Calculated properties

Within r²SCAN, Ti4IrNi3Si4 (Pm, No. 6) is found to have an average volume per atom of 13.4 Å³ per atom.
Within PBEsol, RbPF6 (R-3, No. 148) is found to have an average electron effective mass of 0.58 m_e.
Within MACE-MPA-0 (machine-learned potential), La3Sn2N3O4 (Immm, No. 71) (remark: without LO-TO splitting) is found to have a highest optical phonon frequency at Γ of 763 cm⁻¹.
AgCuPdGe (F-43m, No. 216) was studied in PET-MAD-S 1.6 (machine-learned potential), where its E_f equals -0.01 eV atom⁻¹.
W3Ge2Si4 (Cm, No. 8) (+1.5% biaxial strain in the (100) plane) was studied in r²SCAN, where its unit cell dimension a equals 12.09 Å, its cell length b equals 4.667 Å, its unit-cell parameter c equals 4.650 Å, its volumetric mass density equals 10.42 g/cc, its mean NN distance equals 2.611 Å and its distance from tungsten to the closest atom in its first coordination shell equals 2.564 Å.
Within PBE, Mn3SnN (R-3m, No. 166) (+2.4% biaxial strain in the (0001) plane) is found to have a unit cell dimension a of 5.689 Å, a unit-cell parameter c of 6.984 Å, a volumetric mass density of 7.571 g/cc, a mean NN distance of 2.179 Å, a distance from nitrogen to the closest atom in its first coordination shell of 2.013 Å and a maximum distance from N to its first-shell neighbors of 2.013 Å.
GeSi2 (P3m1, No. 156) was studied in r²SCAN, where its bulk modulus equals 89 GPa.
Within PBE, Zn4ZrP2As2 (P4/mmm) (+2% biaxial strain in the (001) plane) is found to have an electronic density of states near the Fermi level (within about 0.2 eV) of 0.157 states/eV per atom.